Calculated properties

We ran DFT-HSE06 on a silicon–silicon defect pair (Si_Hf–Si_Hf) in monoclinic HfO₂ (charge -1, spin 1/2, about C1 symmetry, nucleus: O with 3 Hf at 2.09 to 2.15 Å, 2.75 Å from the atom with the most spin) (remark: this charge is never the stable one) and found that its ¹⁷O HFC principal value Aii (lowest in magnitude) is -50.2 MHz, its intermediate-magnitude principal value of the ¹⁷O hyperfine tensor is -50.4 MHz, its ¹⁷O HFC principal value Aii (greatest in magnitude) is -70.7 MHz and its core-polarization contribution to the ¹⁷O isotropic hyperfine coupling constant is 4.67 MHz. We ran DFT-HSE06 on a gallium–tantalum defect pair (Ga_Zr–Ta_Zr) in baddeleyite (ZrO₂) (charge -1, spin 1/2, about C1 symmetry, nucleus: O with 1 Ga at 2.07 Å, 2 Zr at 2.17 to 2.42 Å and 1 Ta at 2.22 Å, 2.22 Å from the atom with the most spin) and found that its ¹⁷O HFC principal value Aii (lowest in magnitude) is 2.50 MHz, its intermediate-magnitude principal value of the ¹⁷O hyperfine tensor is 4.28 MHz, its ¹⁷O HFC principal value Aii (greatest in magnitude) is -6.31 MHz and its core-polarization contribution to the ¹⁷O isotropic hyperfine coupling constant is 1.03 MHz. We ran DFT-HSE06 on a calcium–gallium defect pair (Ca_Al–Ga_Al) in sapphire (Al₂O₃) (charge 0, spin 1/2, about C1 symmetry, nucleus: O with 2 Al at 1.87 to 1.93 Å, 1 Ga at 1.93 Å and 1 Ca at 2.15 Å, 2.18 Å from the atom with the most spin) and found that its ¹⁷O HFC principal value Aii (lowest in magnitude) is -0.31 MHz, its intermediate-magnitude principal value of the ¹⁷O hyperfine tensor is 0.76 MHz, its ¹⁷O HFC principal value Aii (greatest in magnitude) is -183 MHz and its core-polarization contribution to the ¹⁷O isotropic hyperfine coupling constant is 51.2 MHz. When a fluorine–titanium defect pair (F_O–Ti_Hf) in hafnium zirconium oxide (HfZrO₄) (space group Pc) (polar orthorhombic phase, Hf and Zr in alternate (001) planes, charge 0, spin 1/2, on the O site with 2 Hf and 1 Zr at a mean 2.11 Å, about C1 symmetry, nucleus: O with 1 Ti at 2.08 Å, 2 Zr at 2.12 to 2.24 Å and 1 Hf at 2.22 Å, 2.08 Å from the atom with the most spin) is calculated with DFT-HSE06, the ¹⁷O HFC principal value Aii (lowest in magnitude) is -0.09 MHz, the intermediate-magnitude principal value of the ¹⁷O hyperfine tensor is 3.63 MHz, the ¹⁷O HFC principal value Aii (greatest in magnitude) is 4.29 MHz and the core-polarization contribution to the ¹⁷O isotropic hyperfine coupling constant is -0.64 MHz. We ran DFT-HSE06 on a calcium–fluorine defect pair (Ca_Y–F_O) in cubic Y₂O₃ (charge +1, spin 1/2, on the Y site with 6 O at a mean 2.28 Å, about C1 symmetry, nucleus: O with 4 Y at 2.26 to 2.34 Å, 2.86 Å from the atom with the most spin) and found that its ¹⁷O HFC principal value Aii (lowest in magnitude) is 2.86 MHz, its intermediate-magnitude principal value of the ¹⁷O hyperfine tensor is 2.93 MHz, its ¹⁷O HFC principal value Aii (greatest in magnitude) is -26.3 MHz and its core-polarization contribution to the ¹⁷O isotropic hyperfine coupling constant is 8.23 MHz. We ran DFT-HSE06 on a silver-on-silicon substitution in quartz (SiO₂) (space group P3₂21) (charge +1, spin 1, about C1 symmetry, nucleus: O with 1 Si at 1.63 Å and 1 Ag at 1.89 Å, 2.88 Å from the atom with the most spin) (remark: a lower, rearranged state exists; may be spin-contaminated) and found that its ¹⁷O HFC principal value Aii (lowest in magnitude) is -16.4 MHz, its intermediate-magnitude principal value of the ¹⁷O hyperfine tensor is -22.5 MHz, its ¹⁷O HFC principal value Aii (greatest in magnitude) is 51.6 MHz and its core-polarization contribution to the ¹⁷O isotropic hyperfine coupling constant is -17.5 MHz. When a vanadium-on-titanium substitution in anatase TiO₂ (charge +2, spin 1/2, about C1 symmetry, nucleus: O with 2 Ti at 2.07 to 2.23 Å and 1 V at 2.09 Å, with the most spin) is calculated with DFT-HSE06 (remark: a lower, rearranged state exists), the ¹⁷O HFC principal value Aii (lowest in magnitude) is 77.4 MHz, the intermediate-magnitude principal value of the ¹⁷O hyperfine tensor is 79.3 MHz, the ¹⁷O HFC principal value Aii (greatest in magnitude) is -311 MHz and the core-polarization contribution to the ¹⁷O isotropic hyperfine coupling constant is 113 MHz.